(Zn, Ta)-codoped w-AlN with Zn on 33.3% and Ta on 16.7% of cation sites, stress-free, one quasi-random Al24Zn16Ta8N48 cell by hybrid DFT (HSE06) (remark: this method missed its lab check) → computed band gap (counting any defect levels) 2.28 eV